DFT results

PBE run on tellurium-I, (0001) slab, slab thickness = 9.9 Å finished: work function φ = 4.5 eV; vs expt.: Te (P3121): work function 4.73 eV (thermal work function)